DFT results

rock-salt yttrium monobismuthide was studied in PBEsol, where its volume equals 30 Å³/atom.
A neutral O interstitial in Ti2VO5 (C2/c) (32-atom cell, from the pure elements) was studied in MS0 (remark: doubtful: it includes the strain energy of another functional's geometry), where its E_form equals -0.9 eV.
Within HSE06, Ga6N3P2As (C222) is found to have a theoretical largest gap near EF of 1.543 eV and a theoretical HOMO-LUMO gap of 1.543 eV.
The (110) surface plane of BaNiSn (P213) (9.7 Å film) was studied in r2SCAN, where its surface energy γ equals 0.7 J m⁻².
Within HSE06, a neutral Zn-on-Ag antisite in AgZn4 (C2/m) (30-atom cell, Zn-rich) (remark: doubtful: it includes the strain energy of another functional's geometry) is found to have an E_form of 0.3 eV.
Within r2SCAN+D3(BJ), I substituting for Se (site 6 of 7) in Hf3Zr2Se7Te3 (P3m1) (1 in 21) is found to have a D(E) averaged from about 0.4 eV below to about 0.4 eV above EF of 0.229 states/eV per atom.
Within optPBE-vdW, YScTe3 (P21/m) (remark: doubtful) is found to have an average electron effective mass of 0.64 mₑ.
NiAu3 (P4/mmm) was studied in r2SCAN, where its E_f equals 0.1 eV atom⁻¹.